Simulation summary

With RPBE, we obtain for a perfect crystal of fcc Cu (pulled normal to (321) at 0 K with the lateral lattice held and no shear, in its smallest cell, which allows no slip) (remark: not checked against measurements) an ideal tensile strength σ_max (peak normal stress) of 17.0 GPa. Calculations on Ru (#225) (under a constant hydrostatic pressure of 4 GPa, in tension along [100], other stresses relaxed, stress and strain counted from the hydrostatic state) with DFT-r2SCAN (remark: not checked against measurements; in r2SCAN an instability sets in before the peak) yield a theoretical tensile strength, taken at the first true-stress peak of 51.8 GPa and a nominal tensile strain at the stress maximum of 22.5 %. With DFT-PBEsol, we obtain for Ge3N4 (P63/m) (β-Si3N4-type structure, in tension along [2-1-10], other stresses relaxed) (remark: the same calculation in r2SCAN missed its lab check; the crystal gives way abruptly) a theoretical tensile strength, taken at the first true-stress peak of 33.5 GPa. Calculations on ZrO2 (#137) (tetragonal structure, in tension along [110], other stresses relaxed) with DFT-PBEsol (remark: the same calculation in r2SCAN missed its lab check; in r2SCAN an instability sets in before the peak) yield a theoretical tensile strength, taken at the first true-stress peak of 94.2 GPa. Calculations on Re (#194) (in tension along [0001], other stresses relaxed) with DFT-PBEsol (remark: the same calculation in r2SCAN missed its lab check; in r2SCAN the structure is unstable, or nearly so, even before it's strained; earlier instabilities weren't tested) yield a theoretical tensile strength, taken at the first true-stress peak of 58.9 GPa. With DFT-r2SCAN, we obtain for GaSb (F-43m) (under a constant hydrostatic pressure of 4 GPa, in tension along [100], other stresses relaxed, stress and strain counted from the hydrostatic state) (remark: not checked against measurements) a theoretical tensile strength, taken at the first true-stress peak of 15.8 GPa and a nominal tensile strain at the stress maximum of 26.5 %. With DFT-PBEsol, we obtain for TaAl3 (I4/mmm) (D022 structure, under a constant hydrostatic pressure of 4 GPa, in tension along [001], other stresses relaxed, stress and strain counted from the hydrostatic state) (remark: not checked against measurements; in r2SCAN an instability sets in before the peak) a theoretical tensile strength, taken at the first true-stress peak of 35.9 GPa and a nominal tensile strain at the stress maximum of 25 %.